{"formula": "α-Ga2O3", "case": "point defect Ca_Ga", "xc": "HSE06", "remark": "not checked against measurements", "lowest stable charge [e]": -1}
{"formula": "ordered Hf0.5Zr0.5O2", "sg": "P21", "case": "point defect Rh_Zr, alloy with an ordered atomic arrangement", "xc": "DD-RSH-CAM", "remark": "a further charge may be stable", "lowest stable charge [e]": -5}
{"formula": "cubic Sc2O3", "sg": "Ia-3", "case": "point defect Nb_Sc, 8a site, CN = 6 (O), d_avg = 2.12 Å", "xc": "HSE06", "remark": "a charge may not be stable", "lowest stable charge [e]": -2}
{"formula": "cubic CaF2", "case": "point defect Rh_Ca", "xc": "r²SCAN with HSE06 band edges", "remark": "a further charge may be stable; a charge may not be stable", "lowest stable charge [e]": -5}
{"formula": "ordered Mg0.75Cd0.25Te", "sg": "P-43m", "case": "point defect Sb_Te, alloy with an ordered atomic arrangement", "xc": "r²SCAN+rVV10 with HSE06 band edges", "remark": "this method missed its lab check", "lowest stable charge [e]": -1}
{"formula": "c-BN", "case": "point defect Au_B", "xc": "r²SCAN with HSE06 band edges", "lowest stable charge [e]": -2}
{"formula": "yttrium aluminum garnet (Y3Al5O12)", "case": "point defect Cd_Y", "xc": "DD-RSH-CAM", "remark": "a further charge may be stable; this method missed its lab check", "lowest stable charge [e]": -1}
{"formula": "alpha-GeTe", "sg": "R3m", "case": "point defect Au_i", "xc": "HSE06", "remark": "a lower state may be missing; this method missed its lab check", "lowest stable charge [e]": -1}
{"formula": "Pb2ZrTiO6", "sg": "R3m", "case": "interstitial Cr", "xc": "DD-RSH-CAM", "remark": "a lower state may be missing; a further charge may be stable; this method missed its lab check", "lowest stable charge [e]": 0.00}
{"formula": "Al7BN8", "sg": "Cm", "case": "point defect Si_i, alloy with an ordered atomic arrangement", "xc": "r²SCAN with HSE06 band edges", "remark": "a lower state may be missing", "lowest stable charge [e]": -2}
{"formula": "wurtzite CdS", "sg": "P63mc", "case": "point defect Pd_i", "xc": "r²SCAN+rVV10 with HSE06 band edges", "remark": "a lower state may be missing; a further charge may be stable", "lowest stable charge [e]": 0.00}
{"formula": "GaP", "case": "point defect F_P", "xc": "DD-RSH-CAM", "remark": "a charge may not be stable; a further charge may be stable", "lowest stable charge [e]": -2}
{"formula": "2H-MoS2", "case": "point defect Co_i", "xc": "HSE06", "remark": "a lower state may be missing; this method missed its lab check", "lowest stable charge [e]": 0.00}
{"formula": "Si2CN4", "sg": "Aea2", "case": "point defect Zr_Si", "xc": "r²SCAN with HSE06 band edges", "remark": "a charge may not be stable; a further charge may be stable; the carriers may be the host's own", "lowest stable charge [e]": -3}
{"formula": "rock-salt PbSe", "case": "point defect K_i", "xc": "HSE06", "remark": "a lower state may be missing; this method missed its lab check", "lowest stable charge [e]": 0.00}
{"formula": "α-TeO2", "sg": "P41212", "case": "interstitial Pd", "xc": "HSE06", "remark": "a lower state may be missing; a further charge may be stable; this method missed its lab check", "lowest stable charge [e]": 0.00}
{"formula": "monoclinic As2Se3", "case": "point defect Ni_i", "xc": "HSE06", "remark": "a lower state may be missing; a charge may not be stable; a further charge may be stable; this method missed its lab check", "lowest stable charge [e]": -2}
{"formula": "Ge4Se3S", "sg": "P-1", "case": "Si on Se's site, an ordered alloy, on the 2i site with 3 Ge neighbours at a mean 2.57 Å", "xc": "DD-RSH-CAM", "remark": "a further charge may be stable", "lowest stable charge [e]": -2}
{"formula": "ordered In0.25Al0.75As", "sg": "P-43m", "case": "point defect Ta_Al, alloy with an ordered atomic arrangement", "xc": "HSE06", "remark": "a charge may not be stable", "lowest stable charge [e]": -1}
{"formula": "YAl3N4", "sg": "Cm", "case": "Pb on Al's site, an ordered alloy, on the 2a site with 4 N neighbours at a mean 1.96 Å", "xc": "HSE06", "remark": "a charge may not be stable; a further charge may be stable; this method missed its lab check", "lowest stable charge [e]": -3}
{"formula": "ordered ZnSe0.25S0.75", "sg": "P-43m", "case": "point defect Cl_i, alloy with an ordered atomic arrangement", "xc": "r²SCAN with HSE06 band edges", "remark": "a lower state may be missing; a further charge may be stable", "lowest stable charge [e]": -1}
{"formula": "FeSi-type RuSi", "sg": "P213", "case": "point defect Ar_i", "xc": "DD-RSH-CAM", "remark": "a lower state may be missing; the carriers may be the host's own; a further charge may be stable; this method missed its lab check", "lowest stable charge [e]": 0.00}
{"formula": "ordered Sc0.125Al0.875N", "sg": "Cm", "case": "point defect Pt_Al, atomically ordered alloy, substitution at the 2a Wyckoff site, 4 neighbouring N atoms, average site–N distance 1.91 Å", "xc": "r²SCAN with HSE06 band edges", "lowest stable charge [e]": -3}
{"formula": "Dy2O3", "sg": "Ia-3", "case": "interstitial Ru", "xc": "DD-RSH-CAM", "remark": "a lower state may be missing; a further charge may be stable; this method missed its lab check", "lowest stable charge [e]": -2}
{"formula": "tetragonal PbTiO3", "sg": "P4mm", "case": "Au on Ti's site", "xc": "DD-RSH-CAM", "lowest stable charge [e]": -3}
{"formula": "cubic SrTiO3", "sg": "Pm-3m", "case": "point defect Ar_i", "xc": "HSE06", "remark": "the carriers may be the host's own; a lower state may be missing; the guest may have taken a host atom's site; this method missed its lab check", "lowest stable charge [e]": 0.00}
{"formula": "ZnTe", "case": "point defect Pb_Zn", "xc": "DD-RSH-CAM", "remark": "a charge may not be stable; a further charge may be stable", "lowest stable charge [e]": -2}